Relaxed structures from a DFT study of Pd at the coincidence interface of Cu(111) with Al-terminated wurtzite AlN(0001)

They can include metastable forms and reference structures, such as a clean host or a free molecule. Learned potentials proposed many of the starting structures, and made any amorphous part.

A slab (Al36Cu90N36Pd), relaxed in r2SCAN with the first 31 atoms held:
163
Lattice="8.849 2.1896 0 -6.3207 6.5687 0 0 0 35.53" pbc="T T F"
Al -0.415 1.694 14.159
Al 2.531 2.423 14.184
Al 5.483 3.157 14.184
Al -2.521 3.886 14.184
Al 0.422 4.619 14.184
Al 3.371 5.346 14.184
Al -4.636 6.073 14.159
Al -1.685 6.801 14.184
Al 1.267 7.539 14.159
N 2.531 8.751 14.692
N -2.099 2.185 14.769
N 0.847 2.913 14.765
N 3.795 3.642 14.85
N 1.684 5.836 14.769
N 4.637 6.56 14.765
N -3.369 7.286 14.769
N -0.42 8.023 14.765
N -1.261 5.102 14.871
Cu 2.531 8.751 16.649
Cu 6.308 2.038 16.653
Cu -1.423 2.163 16.673
Cu 3.805 2.225 16.668
Cu 1.149 2.268 16.653
Cu -0.071 4.347 16.747
Cu 2.562 4.343 16.668
Cu -2.511 4.448 16.747
Cu 5.018 4.36 16.668
Cu 1.365 6.431 16.673
Cu -1.203 6.511 16.747
Cu 3.928 6.621 16.653
Cu -3.726 6.712 16.673
Pd 4.174 1.896 4.68
Al 0.037 0.028 6.505
Al 5.763 1.472 6.531
Al 3.81 3.502 6.529
Al -4.176 4.405 6.497
Al 3.023 0.79 6.578
Al 0.875 2.87 6.571
Al -1.301 5.133 6.569
Al 1.682 5.827 6.887
Al -2.102 2.183 7.01
N 3.411 5.303 7.096
N 1.225 7.573 7.1
N 0.395 4.587 7.184
N -4.606 6.099 7.176
N -0.399 1.69 7.267
N 2.504 2.436 7.33
N 5.481 3.156 7.316
N -2.531 3.905 7.261
N -1.673 6.776 7.33
Al 0.4 4.591 9.14
Al 3.412 5.325 9.097
Al -4.62 6.086 9.107
Al 1.248 7.573 9.104
Al -0.383 1.691 9.195
Al 2.528 2.425 9.19
Al 5.462 3.138 9.208
Al -2.531 3.921 9.186
Al -1.683 6.802 9.19
N 1.696 5.836 9.633
N -2.1 2.191 9.728
N 4.624 6.566 9.734
N 2.538 8.736 9.73
N 0.847 2.924 9.785
N 3.79 3.652 9.774
N -1.252 5.1 9.781
N -3.372 7.287 9.779
N -0.412 8.017 9.778
Al 1.69 5.832 11.628
Al -2.103 2.188 11.668
Al 0.85 2.917 11.687
Al 3.792 3.648 11.675
Al -1.257 5.102 11.679
Al 4.631 6.562 11.66
Al -3.368 7.287 11.68
Al -0.416 8.019 11.684
Al 2.536 8.743 11.658
N -0.419 1.695 12.234
N -4.63 6.07 12.246
N 1.271 7.523 12.231
N 2.539 2.428 12.273
N 5.479 3.163 12.262
N -2.527 3.89 12.261
N 0.429 4.626 12.262
N 3.365 5.346 12.255
N -1.68 6.8 12.275
Cu 5.04 1.444 18.731
Cu -0.021 1.451 18.686
Cu 2.499 1.49 18.713
Cu 3.794 3.642 18.737
Cu 6.306 3.595 18.713
Cu 1.269 3.663 18.732
Cu 2.58 5.84 18.713
Cu 5.076 5.819 18.73
Cu -5.042 5.851 18.685
Cu 1.279 8 18.686
Cu -1.274 3.618 18.766
Cu 0.028 5.833 18.767
Cu -2.539 5.854 18.767
Cu 1.26 0.717 20.781
Cu -2.532 2.894 20.806
Cu 0.003 2.902 20.8
Cu 2.527 2.909 20.803
Cu 5.052 2.904 20.803
Cu 7.584 2.901 20.78
Cu -3.796 5.095 20.798
Cu -1.263 5.096 20.811
Cu 1.276 5.099 20.805
Cu 3.796 5.096 20.801
Cu -2.536 7.294 20.807
Cu 0 7.292 20.798
Cu 2.531 7.289 20.781
Cu 2.522 8.743 22.846
Cu -1.269 2.171 22.857
Cu 1.263 2.17 22.859
Cu 3.787 2.176 22.875
Cu 6.313 2.176 22.858
Cu -2.534 4.363 22.863
Cu 0 4.361 22.864
Cu 2.527 4.361 22.867
Cu 5.048 4.363 22.868
Cu -3.798 6.556 22.857
Cu -1.269 6.556 22.865
Cu 1.261 6.554 22.855
Cu 3.786 6.555 22.854
Cu -0.011 1.442 24.918
Cu 2.522 1.445 24.936
Cu 5.047 1.446 24.936
Cu -1.273 3.633 24.921
Cu 1.262 3.628 24.924
Cu 3.784 3.632 24.943
Cu 6.306 3.631 24.923
Cu -5.067 5.828 24.914
Cu -2.537 5.831 24.923
Cu -0.006 5.823 24.921
Cu 2.522 5.823 24.919
Cu 5.045 5.826 24.925
Cu 1.253 8.013 24.913
Cu 1.258 0.714 26.98
Cu -2.539 2.896 26.972
Cu -0.01 2.901 26.971
Cu 2.536 2.887 27.021
Cu 5.025 2.887 27.02
Cu 7.57 2.9 26.967
Cu -3.804 5.092 26.968
Cu -1.281 5.09 26.97
Cu 1.252 5.084 26.968
Cu 3.781 5.081 26.983
Cu -2.54 7.301 27.017
Cu -0.019 7.281 26.979
Cu 2.516 7.278 26.966
Cu -1.286 2.169 29.019
Cu 1.225 2.168 28.994
Cu 6.334 2.167 28.991
Cu -2.537 4.367 29.019
Cu -0.009 4.351 29.018
Cu 2.504 4.382 28.992
Cu 5.056 4.382 28.994
Cu -3.819 6.527 28.991
Cu -1.263 6.527 28.991
Cu 3.776 6.544 29.02
Cu 1.249 6.554 29.018
Cu 2.523 8.738 29.019
